Calculated properties

r2SCAN meta-GGA gives CoTa2Si2 (space group #12) an enthalpy of formation of -0.6 eV per atom. r²SCAN+rVV10 gives NpCoCsSe3 (space group #63) a 5p-projected electron count per Cs site in the occupied bands of 6.0, a cesium 5p band centre (filled states only, valence band top at zero) of -8.71 eV, a 3d-projected electron count per Co site in the occupied bands of 7.6, a cobalt 3d band centre (filled states only, valence band top at zero) of -2.05 eV, a 6d-projected electron count per Np site in the occupied bands of 2.4 and a 5f-projected electron count per Np site in the occupied bands of 4.0. r2SCAN meta-GGA predicts that KMn(CN)3 (space group P21/c) has a mean Bader atomic volume of potassium of 21.5 Å3, a mean Bader atomic volume of manganese of 8.8 Å3, a mean Bader atomic volume of carbon of 11.2 Å3 and a mean Bader atomic volume of nitrogen of 20.2 Å3. r2SCAN meta-GGA predicts that Ni2PdGa2 (space group P4/mbm) has a free-carrier plasma energy without interband screening of 4.66 eV, a minimum principal-axis bare plasma energy ħω_p,min of 4.48 eV, an energy of the lowest-lying plasmon of 14.16 eV, a negative of the ratio of the real to the imaginary part of the permittivity at 633 nm of 0.23, an opaque-surface solar absorptance α_sol of 41 % and a VLT (10 nm film) of 36 %. r2SCAN meta-GGA gives RuNpBa2O6 (space group #225) an energy above the ground-state hull of 34 meV atom⁻¹, a cohesive energy of 5.94 eV per atom, a ρ_calc of 8.15 g/cc and an E_form (SOC) of -2.791 eV per atom. r2SCAN meta-GGA gives Ag4Ga3Al (space group C2/m) an absorption cross section per particle volume (C_abs/V) for a small sphere immersed in water, 400 to 700 nm of 8.0 μm²/μm³ and an absorption cross section per particle volume (C_abs/V) for a small sphere immersed in water, 700 to 1350 nm of 2.4 μm²/μm³. r2SCAN meta-GGA predicts that BaLa2Mg (space group P4mm) has an ε′(633 nm) of -10 and an absorptive part ε_2 of the complex permittivity for 633 nm light of 16. r2SCAN meta-GGA predicts that ZrTa5C5 (space group C2/m) has a free-carrier plasma energy without interband screening of 3.91 eV, a minimum principal-axis bare plasma energy ħω_p,min of 3.48 eV, an energy of the lowest-lying plasmon of 23.07 eV, an opaque-surface solar absorptance α_sol of 45 %, a VLT (10 nm film) of 24 % and a width of the hyperbolic region of 0.00 eV.